Computed values

Within HSE06 hybrid DFT, defect complex V_O + 2 F near the heterointerface of an amorphous La₂O₃ film on amorphous SiO₂ (distance from interface 1 into the amorphous La₂O₃: 0.5 Å) (remark: one site in one model; one charge is only metastable; the glass itself may hold the carrier; this method missed its lab check) is found to have a (0/-1) charge transition level above the VBM of amorphous La₂O₃ of 4.75 eV.